Simulation summary

At the GGA-PBE level, the Ti-Zn compound TiZn₂ [#194] (uniaxial [112̄0] strain of -1%) shows a mean transverse strain of 0.240 %. According to GGA-PBE, kesterite Cu2ZnSnSe4 [I-4] (-3% uniaxial strain along [001]) has a mean transverse strain of 1.167 %. At the GGA-PBEsol level, MgZnO2 [R-3m] (+2% uniaxial strain along [0001]) shows a mean transverse strain of -0.458 %. According to r²SCAN, NiAs-type PtSn (uniaxial [0001] strain of -0.5%) has a mean transverse strain of 0.138 %.